First-principles data

β-Si3N4, interstitial Ag diffusion, path: the lowest for long-range travel along one line, charge 0 / PBEsol (remark: the supercell may bias an open shell's anisotropy; not checked against measurements) / dE_m/dε for in-plane biaxial strain, (001) plane (ε > 0 in tension) -8 meV/% / change in migration barrier per unit tensile strain, uniaxial stress along [100] -2 meV/%
4H-SiC (P6_3mc), V_{Si}-mediated Ga_{Si} diffusion, path: the lowest for long-range travel within one plane, charge -1 / r²SCAN (remark: a rival form or path lies close; the pair may not be bound; the supercell may bias an open shell's anisotropy; not checked against measurements) / dE_m/dε for in-plane biaxial strain, (001) plane (ε > 0 in tension) -314 meV/% / lowest (signed) strain coefficient of the migration energy among orientations, under uniaxial tension along [100] -187 meV/% / (∂Em/∂ε)_max over orientations, uniaxial stress along [100], tension positive -26 meV/%
HfO2 (Pca2_1), interstitial Fe diffusion, path: the lowest for long-range travel along one line, charge 0 / PBEsol (remark: the supercell may bias an open shell's anisotropy; not checked against measurements) / dE_m/dε for in-plane biaxial strain, (001) plane (ε > 0 in tension) -80 meV/% / change in migration barrier per unit tensile strain, uniaxial stress along [100] -56 meV/%
monoclinic ZrO2 (P2_1/c), interstitial Ru diffusion, path: the lowest for long-range travel along one line, charge +4 / HSE06 (remark: a rival form or path lies close; the supercell may bias an open shell's anisotropy; not checked against measurements) / dE_m/dε for in-plane biaxial strain, (001) plane (ε > 0 in tension) -145 meV/% / change in migration barrier per unit tensile strain, uniaxial stress along [100] 25 meV/%
wurtzite AlN (P6_3mc), interstitial W diffusion, path: the lowest for long-range travel within one plane, charge +2 / HSE06 (remark: the supercell may bias an open shell's anisotropy; not checked against measurements) / dE_m/dε for in-plane biaxial strain, (001) plane (ε > 0 in tension) -95 meV/% / lowest (signed) strain coefficient of the migration energy among orientations, under uniaxial tension along [100] -96 meV/% / (∂Em/∂ε)_max over orientations, uniaxial stress along [100], tension positive 60 meV/%